1. PbSi₂N₄ [I4̄2d, No. 122]: PBEsol (remark: doubtful: it includes the strain energy of another functional's geometry) formation energy -0.35 eV/atom
2. NbAs [I41md], on the lattice of NbP: LDA shear modulus (Hill average) 112.8 GPa, Young's modulus (Hill average) 298.3 GPa, elastic constant C11 434.3 GPa, elastic constant C12 254.3 GPa, elastic constant C13 212.6 GPa, elastic constant C33 338.1 GPa
3. ZrNbCN [P4/mmm], +1% biaxial strain in the (001) plane, other dimensions held: PBEsol density of states within about 0.2 eV of the Fermi level 0.368 states/eV per atom, mean Fermi velocity 7.729 10⁵ m/s, energy relative to the unstrained cell 4.880 meV/atom, mean in-plane stress, positive in tension 6.793 GPa
4. YGe₂TaO₈ [I4̄m2, No. 119]: r2SCAN+rVV10 calculated band gap 3.99 eV